Relaxed structures from a DFT study of the etch step *RuOCl2 + *Cl → RuOCl3(g) (the Ru is an adatom, and takes Cl from the terrace) on Ru(10-10) with 1.1 Cl per nm² on its terrace

They can include metastable forms and reference structures, such as a clean host or a free molecule. Learned potentials proposed many of the starting structures, and made any amorphous part.

A slab (Cl3ORu65), relaxed in r2SCAN+rVV10 with the first 32 atoms held:
69
Lattice="10.788 0 0 -5.394 8.5036 0 0 0 22.5" pbc="T T F"
Ru 0 1.063 6
Ru 2.697 1.063 6
Ru 5.394 1.063 6
Ru 8.091 1.063 6
Ru -2.697 5.315 6
Ru 0 5.315 6
Ru 2.697 5.315 6
Ru 5.394 5.315 6
Ru -1.349 3.189 6.779
Ru 1.349 3.189 6.779
Ru 4.046 3.189 6.779
Ru 6.743 3.189 6.779
Ru -4.045 7.441 6.779
Ru -1.348 7.441 6.779
Ru 1.349 7.441 6.779
Ru 4.046 7.441 6.779
Ru 1.349 1.063 8.336
Ru 4.045 1.063 8.336
Ru 6.743 1.063 8.336
Ru 9.44 1.063 8.336
Ru -1.349 5.315 8.336
Ru 1.349 5.315 8.336
Ru 4.046 5.315 8.336
Ru 6.743 5.315 8.336
Ru 0 3.189 9.114
Ru 2.697 3.189 9.114
Ru 5.394 3.189 9.114
Ru 8.091 3.189 9.114
Ru -2.697 7.441 9.114
Ru 0 7.441 9.114
Ru 2.697 7.441 9.114
Ru 5.394 7.441 9.114
Ru -0.004 1.069 10.706
Ru 2.696 1.068 10.706
Ru 5.395 1.058 10.705
Ru 8.091 1.069 10.704
Ru -2.696 5.306 10.716
Ru -0.016 5.315 10.679
Ru 2.698 5.311 10.693
Ru 5.412 5.315 10.676
Ru 6.733 3.189 11.443
Ru -1.344 3.187 11.493
Ru 1.34 3.195 11.45
Ru 4.056 3.183 11.468
Ru -4.047 7.443 11.485
Ru -1.349 7.434 11.476
Ru 1.345 7.428 11.495
Ru 4.058 7.436 11.464
Ru 4.061 1.037 12.999
Ru 9.435 1.034 12.981
Ru 1.356 1.093 13.015
Ru 6.736 1.119 12.994
Ru -1.33 5.337 12.997
Ru 1.335 5.26 13.031
Ru 4.043 5.333 12.95
Ru 6.748 5.281 12.995
Ru 8.09 3.19 13.747
Ru -2.69 7.449 13.686
Ru -0.001 7.447 13.728
Ru 2.684 7.431 13.702
Ru -0.031 3.17 13.77
Ru 2.688 3.192 13.783
Ru 5.368 3.224 13.804
Ru 5.405 7.456 13.767
O 4.009 3.65 15.241
Ru 2.934 5.293 15.194
Cl -1.388 3.138 15.733
Cl 1.435 7.128 15.779
Cl 4.939 6.666 15.967

A slab (Cl3ORu65), relaxed in r2SCAN+rVV10 with the first 32 atoms held:
69
Lattice="10.788 0 0 -5.394 8.5036 0 0 0 22.5" pbc="T T F"
Ru 0 1.063 6
Ru 2.697 1.063 6
Ru 5.394 1.063 6
Ru 8.091 1.063 6
Ru -2.697 5.315 6
Ru 0 5.315 6
Ru 2.697 5.315 6
Ru 5.394 5.315 6
Ru -1.349 3.189 6.779
Ru 1.349 3.189 6.779
Ru 4.046 3.189 6.779
Ru 6.743 3.189 6.779
Ru -4.045 7.441 6.779
Ru -1.348 7.441 6.779
Ru 1.349 7.441 6.779
Ru 4.046 7.441 6.779
Ru 1.349 1.063 8.336
Ru 4.045 1.063 8.336
Ru 6.743 1.063 8.336
Ru 9.44 1.063 8.336
Ru -1.349 5.315 8.336
Ru 1.349 5.315 8.336
Ru 4.046 5.315 8.336
Ru 6.743 5.315 8.336
Ru 0 3.189 9.114
Ru 2.697 3.189 9.114
Ru 5.394 3.189 9.114
Ru 8.091 3.189 9.114
Ru -2.697 7.441 9.114
Ru 0 7.441 9.114
Ru 2.697 7.441 9.114
Ru 5.394 7.441 9.114
Ru -0.004 1.063 10.696
Ru 2.7 1.068 10.706
Ru 5.39 1.056 10.705
Ru 8.091 1.064 10.696
Ru -2.694 5.31 10.724
Ru -0.02 5.319 10.691
Ru 2.695 5.309 10.694
Ru 5.415 5.313 10.675
Ru -1.343 3.185 11.482
Ru 1.332 3.196 11.46
Ru 4.057 3.189 11.459
Ru 6.739 3.188 11.453
Ru -1.35 7.424 11.489
Ru 1.342 7.432 11.492
Ru 4.056 7.441 11.463
Ru -4.045 7.452 11.479
Ru 4.046 5.337 12.95
Ru 4.059 1.044 12.996
Ru 9.433 1.044 12.985
Ru 1.362 1.091 13.009
Ru 6.727 1.114 12.991
Ru -1.335 5.322 13.031
Ru 1.354 5.281 13.028
Ru 6.729 5.309 12.988
Ru -0.002 3.127 13.742
Ru 8.07 3.143 13.727
Ru 2.684 7.438 13.703
Ru -2.705 7.455 13.693
Ru 0.007 7.456 13.732
Ru 2.686 3.198 13.781
Ru 5.379 3.226 13.802
Ru 5.404 7.462 13.774
O 4.02 3.652 15.233
Ru 2.945 5.297 15.191
Cl -1.373 4.187 15.447
Cl 1.437 7.12 15.786
Cl 4.95 6.671 15.979

A slab (Cl3ORu65, net moment 0.5 μB), relaxed in r2SCAN+rVV10 with the first 32 atoms held:
69
Lattice="10.788 0 0 -5.394 8.5036 0 0 0 22.5" pbc="T T F"
Ru 0 1.063 6
Ru 2.697 1.063 6
Ru 5.394 1.063 6
Ru 8.091 1.063 6
Ru -2.697 5.315 6
Ru 0 5.315 6
Ru 2.697 5.315 6
Ru 5.394 5.315 6
Ru -1.349 3.189 6.779
Ru 1.349 3.189 6.779
Ru 4.046 3.189 6.779
Ru 6.743 3.189 6.779
Ru -4.045 7.441 6.779
Ru -1.348 7.441 6.779
Ru 1.349 7.441 6.779
Ru 4.046 7.441 6.779
Ru 1.349 1.063 8.336
Ru 4.045 1.063 8.336
Ru 6.743 1.063 8.336
Ru 9.44 1.063 8.336
Ru -1.349 5.315 8.336
Ru 1.349 5.315 8.336
Ru 4.046 5.315 8.336
Ru 6.743 5.315 8.336
Ru 0 3.189 9.114
Ru 2.697 3.189 9.114
Ru 5.394 3.189 9.114
Ru 8.091 3.189 9.114
Ru -2.697 7.441 9.114
Ru 0 7.441 9.114
Ru 2.697 7.441 9.114
Ru 5.394 7.441 9.114
Ru -0.003 1.063 10.696
Ru 2.698 1.067 10.705
Ru 5.391 1.056 10.702
Ru 8.091 1.065 10.695
Ru -2.695 5.311 10.721
Ru -0.02 5.32 10.69
Ru 2.694 5.309 10.692
Ru 5.415 5.313 10.673
Ru -1.344 3.185 11.48
Ru 1.333 3.196 11.459
Ru 4.055 3.188 11.458
Ru 6.738 3.188 11.452
Ru -1.35 7.426 11.488
Ru 1.343 7.432 11.491
Ru 4.057 7.441 11.465
Ru -4.045 7.451 11.478
Ru 4.046 5.333 12.947
Ru 4.06 1.046 12.992
Ru 9.434 1.047 12.984
Ru 1.36 1.092 13.004
Ru 6.727 1.109 12.988
Ru -1.336 5.321 13.027
Ru 1.357 5.282 13.025
Ru 6.729 5.307 12.981
Ru -0.002 3.136 13.742
Ru 8.068 3.149 13.727
Ru 2.687 7.438 13.702
Ru -2.703 7.456 13.697
Ru 0.008 7.458 13.735
Ru 2.685 3.194 13.781
Ru 5.377 3.224 13.803
Ru 5.402 7.456 13.772
O 4.015 3.65 15.234
Ru 2.943 5.296 15.191
Cl -1.378 4.193 15.452
Cl 1.434 7.117 15.787
Cl 4.942 6.675 15.984

A slab (Cl3ORu65), relaxed in r2SCAN+rVV10 with the first 32 atoms held:
69
Lattice="10.788 0 0 -5.394 8.5036 0 0 0 22.5" pbc="T T F"
Ru 0 1.063 6
Ru 2.697 1.063 6
Ru 5.394 1.063 6
Ru 8.091 1.063 6
Ru -2.697 5.315 6
Ru 0 5.315 6
Ru 2.697 5.315 6
Ru 5.394 5.315 6
Ru -1.349 3.189 6.779
Ru 1.349 3.189 6.779
Ru 4.046 3.189 6.779
Ru 6.743 3.189 6.779
Ru -4.045 7.441 6.779
Ru -1.348 7.441 6.779
Ru 1.349 7.441 6.779
Ru 4.046 7.441 6.779
Ru 1.349 1.063 8.336
Ru 4.045 1.063 8.336
Ru 6.743 1.063 8.336
Ru 9.44 1.063 8.336
Ru -1.349 5.315 8.336
Ru 1.349 5.315 8.336
Ru 4.046 5.315 8.336
Ru 6.743 5.315 8.336
Ru 0 3.189 9.114
Ru 2.697 3.189 9.114
Ru 5.394 3.189 9.114
Ru 8.091 3.189 9.114
Ru -2.697 7.441 9.114
Ru 0 7.441 9.114
Ru 2.697 7.441 9.114
Ru 5.394 7.441 9.114
Ru -0.005 1.065 10.706
Ru 2.698 1.067 10.701
Ru 5.401 1.059 10.705
Ru 8.095 1.069 10.71
Ru -2.694 5.303 10.708
Ru -0.016 5.32 10.678
Ru 2.695 5.31 10.694
Ru 5.409 5.315 10.68
Ru 1.336 3.196 11.44
Ru -1.344 3.194 11.486
Ru 4.058 3.178 11.471
Ru 6.728 3.188 11.453
Ru -4.038 7.44 11.471
Ru -1.349 7.438 11.473
Ru 1.346 7.435 11.49
Ru 4.053 7.431 11.491
Ru 4.072 1.024 13
Ru 1.354 1.098 13.005
Ru 6.74 1.101 13.003
Ru 9.44 1.069 12.978
Ru -1.345 5.337 12.987
Ru 1.349 5.287 12.994
Ru 4.034 5.308 12.972
Ru 6.738 5.288 13
Ru -2.702 7.445 13.683
Ru 2.728 7.427 13.733
Ru 5.429 7.445 13.721
Ru -0.027 3.198 13.769
Ru 2.677 3.154 13.766
Ru 5.365 3.232 13.823
Ru 8.082 3.185 13.75
Ru -0.005 7.453 13.765
O 3.963 3.697 15.235
Ru 2.711 5.231 15.178
Cl -1.382 3.115 15.73
Cl 4.151 7.366 15.799
Cl 0.812 6.569 15.862

A slab (Cl3ORu65, net moment 0.4 μB), relaxed in r2SCAN+rVV10 with the first 32 atoms held:
69
Lattice="10.788 0 0 -5.394 8.5036 0 0 0 22.5" pbc="T T F"
Ru 0 1.063 6
Ru 2.697 1.063 6
Ru 5.394 1.063 6
Ru 8.091 1.063 6
Ru -2.697 5.315 6
Ru 0 5.315 6
Ru 2.697 5.315 6
Ru 5.394 5.315 6
Ru -1.349 3.189 6.779
Ru 1.349 3.189 6.779
Ru 4.046 3.189 6.779
Ru 6.743 3.189 6.779
Ru -4.045 7.441 6.779
Ru -1.348 7.441 6.779
Ru 1.349 7.441 6.779
Ru 4.046 7.441 6.779
Ru 1.349 1.063 8.336
Ru 4.045 1.063 8.336
Ru 6.743 1.063 8.336
Ru 9.44 1.063 8.336
Ru -1.349 5.315 8.336
Ru 1.349 5.315 8.336
Ru 4.046 5.315 8.336
Ru 6.743 5.315 8.336
Ru 0 3.189 9.114
Ru 2.697 3.189 9.114
Ru 5.394 3.189 9.114
Ru 8.091 3.189 9.114
Ru -2.697 7.441 9.114
Ru 0 7.441 9.114
Ru 2.697 7.441 9.114
Ru 5.394 7.441 9.114
Ru -0.005 1.065 10.703
Ru 2.697 1.066 10.701
Ru 5.401 1.06 10.704
Ru 8.094 1.068 10.707
Ru -2.695 5.303 10.707
Ru -0.016 5.32 10.677
Ru 2.695 5.309 10.693
Ru 5.409 5.315 10.678
Ru 1.335 3.196 11.44
Ru -1.345 3.194 11.485
Ru 4.056 3.18 11.469
Ru 6.729 3.188 11.456
Ru -4.039 7.441 11.471
Ru -1.35 7.439 11.47
Ru 1.346 7.434 11.49
Ru 4.052 7.431 11.49
Ru 4.074 1.028 12.997
Ru 1.355 1.099 13
Ru 6.739 1.094 13
Ru 9.44 1.067 12.973
Ru -1.343 5.336 12.983
Ru 1.352 5.289 12.994
Ru 4.036 5.309 12.971
Ru 6.738 5.294 12.994
Ru 8.084 3.19 13.748
Ru -2.7 7.444 13.688
Ru 2.726 7.427 13.734
Ru 5.428 7.445 13.727
Ru -0.026 3.197 13.765
Ru 2.677 3.153 13.765
Ru 5.368 3.232 13.822
Ru -0.003 7.447 13.766
O 3.961 3.694 15.236
Ru 2.714 5.23 15.179
Cl -1.379 3.095 15.731
Cl 4.151 7.369 15.803
Cl 0.816 6.57 15.864

A slab (Cl3ORu65, net moment 0.4 μB), relaxed in r2SCAN+rVV10 with the first 32 atoms held:
69
Lattice="10.788 0 0 -5.394 8.5036 0 0 0 22.5" pbc="T T F"
Ru 0 1.063 6
Ru 2.697 1.063 6
Ru 5.394 1.063 6
Ru 8.091 1.063 6
Ru -2.697 5.315 6
Ru 0 5.315 6
Ru 2.697 5.315 6
Ru 5.394 5.315 6
Ru -1.349 3.189 6.779
Ru 1.349 3.189 6.779
Ru 4.046 3.189 6.779
Ru 6.743 3.189 6.779
Ru -4.045 7.441 6.779
Ru -1.348 7.441 6.779
Ru 1.349 7.441 6.779
Ru 4.046 7.441 6.779
Ru 1.349 1.063 8.336
Ru 4.045 1.063 8.336
Ru 6.743 1.063 8.336
Ru 9.44 1.063 8.336
Ru -1.349 5.315 8.336
Ru 1.349 5.315 8.336
Ru 4.046 5.315 8.336
Ru 6.743 5.315 8.336
Ru 0 3.189 9.114
Ru 2.697 3.189 9.114
Ru 5.394 3.189 9.114
Ru 8.091 3.189 9.114
Ru -2.697 7.441 9.114
Ru 0 7.441 9.114
Ru 2.697 7.441 9.114
Ru 5.394 7.441 9.114
Ru -0.004 1.068 10.705
Ru 2.695 1.068 10.705
Ru 5.397 1.058 10.704
Ru 8.092 1.069 10.704
Ru -2.696 5.306 10.712
Ru -0.015 5.316 10.677
Ru 2.698 5.311 10.693
Ru 5.412 5.315 10.675
Ru 6.734 3.189 11.446
Ru -1.344 3.188 11.49
Ru 1.338 3.196 11.451
Ru 4.056 3.184 11.467
Ru -4.047 7.443 11.484
Ru -1.35 7.435 11.474
Ru 1.347 7.427 11.495
Ru 4.058 7.436 11.466
Ru 4.043 5.331 12.949
Ru 4.063 1.04 12.995
Ru 9.435 1.036 12.981
Ru 1.356 1.092 13.011
Ru 6.734 1.111 12.991
Ru -1.331 5.336 12.989
Ru 1.339 5.264 13.029
Ru 6.746 5.286 12.99
Ru 8.09 3.191 13.746
Ru -2.69 7.446 13.691
Ru 0 7.444 13.732
Ru 2.686 7.433 13.702
Ru -0.03 3.17 13.767
Ru 2.686 3.188 13.782
Ru 5.369 3.224 13.804
Ru 5.405 7.451 13.768
O 4.006 3.648 15.241
Ru 2.933 5.291 15.195
Cl -1.385 3.181 15.737
Cl 1.431 7.122 15.781
Cl 4.927 6.673 15.975

A slab (Cl3ORu65, net moment 0.1 μB), relaxed in r2SCAN+rVV10 with the first 32 atoms held:
69
Lattice="10.788 0 0 -5.394 8.5036 0 0 0 22.5" pbc="T T F"
Ru 0 1.063 6
Ru 2.697 1.063 6
Ru 5.394 1.063 6
Ru 8.091 1.063 6
Ru -2.697 5.315 6
Ru 0 5.315 6
Ru 2.697 5.315 6
Ru 5.394 5.315 6
Ru -1.349 3.189 6.779
Ru 1.349 3.189 6.779
Ru 4.046 3.189 6.779
Ru 6.743 3.189 6.779
Ru -4.045 7.441 6.779
Ru -1.348 7.441 6.779
Ru 1.349 7.441 6.779
Ru 4.046 7.441 6.779
Ru 1.349 1.063 8.336
Ru 4.045 1.063 8.336
Ru 6.743 1.063 8.336
Ru 9.44 1.063 8.336
Ru -1.349 5.315 8.336
Ru 1.349 5.315 8.336
Ru 4.046 5.315 8.336
Ru 6.743 5.315 8.336
Ru 0 3.189 9.114
Ru 2.697 3.189 9.114
Ru 5.394 3.189 9.114
Ru 8.091 3.189 9.114
Ru -2.697 7.441 9.114
Ru 0 7.441 9.114
Ru 2.697 7.441 9.114
Ru 5.394 7.441 9.114
Ru 0 1.063 10.701
Ru 2.696 1.066 10.702
Ru 5.398 1.063 10.698
Ru 8.091 1.061 10.704
Ru -2.699 5.313 10.705
Ru -0.007 5.314 10.686
Ru 2.694 5.313 10.7
Ru 5.4 5.317 10.692
Ru -1.348 3.191 11.457
Ru 1.346 3.184 11.477
Ru 4.065 3.187 11.455
Ru 6.74 3.189 11.467
Ru -4.048 7.433 11.475
Ru -1.349 7.442 11.476
Ru 1.34 7.442 11.474
Ru 4.045 7.436 11.496
Ru 1.329 1.041 12.99
Ru 4.042 1.062 12.995
Ru 6.742 1.074 12.997
Ru 9.457 1.102 12.997
Ru -1.354 5.304 12.995
Ru 1.359 5.336 12.965
Ru 4.029 5.291 13
Ru 6.735 5.309 13.001
Ru 5.408 3.188 13.746
Ru 8.111 3.193 13.697
Ru -2.705 7.443 13.692
Ru 5.399 7.435 13.731
Ru 2.71 7.45 13.718
Ru 2.701 3.148 13.771
Ru -0.022 3.234 13.809
Ru -0.017 7.457 13.758
O 1.346 3.623 15.224
Ru 2.508 5.254 15.304
Cl 4.35 3.757 15.845
Cl 3.963 7.174 15.804
Cl 0.58 6.554 15.888

A slab (Cl3ORu65, net moment 0.1 μB), relaxed in r2SCAN+rVV10 with the first 32 atoms held:
69
Lattice="10.788 0 0 -5.394 8.5036 0 0 0 22.5" pbc="T T F"
Ru 0 1.063 6
Ru 2.697 1.063 6
Ru 5.394 1.063 6
Ru 8.091 1.063 6
Ru -2.697 5.315 6
Ru 0 5.315 6
Ru 2.697 5.315 6
Ru 5.394 5.315 6
Ru -1.349 3.189 6.779
Ru 1.349 3.189 6.779
Ru 4.046 3.189 6.779
Ru 6.743 3.189 6.779
Ru -4.045 7.441 6.779
Ru -1.348 7.441 6.779
Ru 1.349 7.441 6.779
Ru 4.046 7.441 6.779
Ru 1.349 1.063 8.336
Ru 4.045 1.063 8.336
Ru 6.743 1.063 8.336
Ru 9.44 1.063 8.336
Ru -1.349 5.315 8.336
Ru 1.349 5.315 8.336
Ru 4.046 5.315 8.336
Ru 6.743 5.315 8.336
Ru 0 3.189 9.114
Ru 2.697 3.189 9.114
Ru 5.394 3.189 9.114
Ru 8.091 3.189 9.114
Ru -2.697 7.441 9.114
Ru 0 7.441 9.114
Ru 2.697 7.441 9.114
Ru 5.394 7.441 9.114
Ru 0.005 1.063 10.698
Ru 2.698 1.065 10.703
Ru 5.395 1.063 10.701
Ru 8.091 1.061 10.702
Ru -2.698 5.316 10.705
Ru -0.006 5.317 10.686
Ru 2.694 5.316 10.7
Ru 5.401 5.313 10.692
Ru -1.348 3.187 11.476
Ru 1.34 3.187 11.473
Ru 4.046 3.194 11.496
Ru 6.741 3.196 11.475
Ru -4.047 7.441 11.466
Ru -1.349 7.438 11.458
Ru 1.348 7.445 11.479
Ru 4.065 7.442 11.453
Ru 4.062 1.024 12.996
Ru 1.349 1.052 12.997
Ru 6.723 1.084 12.99
Ru 9.436 1.061 12.995
Ru -1.353 5.325 12.996
Ru 1.36 5.292 12.965
Ru 4.03 5.34 13
Ru 6.735 5.32 13.001
Ru 2.711 3.181 13.718
Ru 5.4 3.194 13.73
Ru 8.085 3.186 13.693
Ru -2.678 7.437 13.697
Ru 5.408 7.443 13.748
Ru -0.016 3.17 13.757
Ru -0.018 7.394 13.806
Ru 2.697 7.482 13.771
O 1.353 7.006 15.228
Ru 2.512 5.374 15.303
Cl 3.964 3.452 15.802
Cl 4.365 6.862 15.847
Cl 0.58 4.077 15.886

A slab (Cl3ORu65, net moment 0.2 μB), relaxed in r2SCAN+rVV10 with the first 32 atoms held:
69
Lattice="10.788 0 0 -5.394 8.5036 0 0 0 22.5" pbc="T T F"
Ru 0 1.063 6
Ru 2.697 1.063 6
Ru 5.394 1.063 6
Ru 8.091 1.063 6
Ru -2.697 5.315 6
Ru 0 5.315 6
Ru 2.697 5.315 6
Ru 5.394 5.315 6
Ru -1.349 3.189 6.779
Ru 1.349 3.189 6.779
Ru 4.046 3.189 6.779
Ru 6.743 3.189 6.779
Ru -4.045 7.441 6.779
Ru -1.348 7.441 6.779
Ru 1.349 7.441 6.779
Ru 4.046 7.441 6.779
Ru 1.349 1.063 8.336
Ru 4.045 1.063 8.336
Ru 6.743 1.063 8.336
Ru 9.44 1.063 8.336
Ru -1.349 5.315 8.336
Ru 1.349 5.315 8.336
Ru 4.046 5.315 8.336
Ru 6.743 5.315 8.336
Ru 0 3.189 9.114
Ru 2.697 3.189 9.114
Ru 5.394 3.189 9.114
Ru 8.091 3.189 9.114
Ru -2.697 7.441 9.114
Ru 0 7.441 9.114
Ru 2.697 7.441 9.114
Ru 5.394 7.441 9.114
Ru 0.001 1.066 10.696
Ru 2.699 1.072 10.694
Ru 5.394 1.066 10.709
Ru 8.089 1.07 10.7
Ru -2.697 5.318 10.707
Ru -0.002 5.31 10.701
Ru 2.698 5.314 10.692
Ru 5.39 5.309 10.709
Ru 1.361 3.186 11.444
Ru -1.352 3.205 11.489
Ru 4.042 3.186 11.478
Ru 6.751 3.182 11.504
Ru -4.043 7.435 11.477
Ru -1.353 7.439 11.473
Ru 1.349 7.432 11.475
Ru 4.042 7.433 11.462
Ru 6.748 1.038 13.005
Ru 9.411 1.032 12.979
Ru 1.355 1.08 12.989
Ru 4.047 1.078 13.007
Ru 1.361 5.282 12.96
Ru 4.075 5.304 12.992
Ru 6.75 5.309 13.017
Ru -1.351 5.342 13.059
Ru -0.004 3.114 13.695
Ru 5.405 3.181 13.706
Ru 8.102 3.2 13.732
Ru -2.744 7.489 13.69
Ru -0.041 7.466 13.709
Ru 5.405 7.45 13.678
Ru 2.705 3.245 13.828
Ru 2.714 7.462 13.752
O -0.538 6.012 14.94
Ru 0.914 4.761 15.441
Cl -0.895 3.181 15.878
Cl 2.421 6.521 15.896
Cl 2.585 3.16 16.175
